{"compound": "NbRu2NiAl2", "space_group": "Amm2", "system": "(010) surface, 6.3 Å film", "method": "r2SCAN+rVV10", "calculated electronic band gap [eV]": 0.00}
{"compound": "CaMgPt2Al2(10-10)", "space_group": "#164", "system": "thickness t = 11.4 Å", "method": "r2SCAN", "calculated electronic band gap [eV]": 0.00}
{"compound": "CdGa4Bi4S", "space_group": "#160", "method": "HSE06", "calculated electronic band gap [eV]": 0.00}
{"compound": "PdPtSi2S6", "space_group": "#8", "method": "sX-LDA", "calculated electronic band gap [eV]": 2.09}
{"compound": "Ge2SbTe4(110)", "space_group": "#12", "system": "thickness t = 3.9 Å", "method": "r2SCAN+SOC", "calculated electronic band gap [eV]": 0.00}
{"compound": "MgVRu2", "space_group": "#123", "method": "PBEsol", "calculated electronic band gap [eV]": 0.00}
{"compound": "CdZn2Se2Te", "space_group": "P3m1", "method": "HSE06", "calculated electronic band gap [eV]": 1.45}
{"compound": "PtCu(110)", "space_group": "#26", "system": "thickness t = 4.5 Å", "method": "r2SCAN", "calculated electronic band gap [eV]": 0.00}